DFT results

At the PW91 level, rhombohedral MnCo3PbGa3 (R3) ((0001) biaxial strain, ε = +2%) shows a net magnetic moment of 0.61 μB/atom.

At the DFT-LDA level, triclinic Ga4PAsSb2 (P1) (P1 ordered phase, 58% dissimilar pairs) shows a formation energy of -0.22 eV/atom.

At the r2SCAN meta-GGA level, orthorhombic Pt3Pd (Cmmm) shows a density of states within about 0.2 eV of the Fermi level of 1.720 states/eV per atom.

At the GFN1-xTB (tight binding) level, monoclinic WMoS3Se (Cm) (remark: doubtful: it relaxed to a cell whose proportions differ from the given one's by over 8%) shows a volume of 17.6 Å³/atom.

At the PBE+D3(BJ) level, rhombohedral Pt3SSe5 (R3) ((0001) biaxial strain, ε = -3%) shows a volume of 19.2 Å³/atom.

According to r2SCAN meta-GGA, orthorhombic BaSrHfSnO6 (Pmmm) has a lattice constant a of 4.134 Å, a lattice constant b of 5.811 Å, a lattice constant c of 5.825 Å, a density of 7.335 g/cm³ and a mean distance to the nearest neighbour of 2.224 Å.

According to PET-OMAD-S (machine-learned potential), rhombohedral LiTaSe3 (R-3c) has a volume of 21.9 Å³/atom.

According to CHGNet 0.3.0 (machine-learned potential), monoclinic Ni3In2Bi2 (C2/m) ((100) biaxial strain, ε = +4.5%) has an energy relative to the unstrained cell of 13.12 meV/atom and a mean in-plane stress, positive in tension of 2.408 GPa.